Simulation summary

RPBE//r2SCAN+rVV10 gives the reaction SiMe3(OMe) → C4H11OSi* + H* (by C-H scission; SiMe3(OMe) = methoxytrimethylsilane) on bare Ru(0001) surface (1.01 nm² cell) (remark: not checked against measurements) a reaction energy from the separated reactants to the adsorbed products, with the surface annealed of 0.26 eV.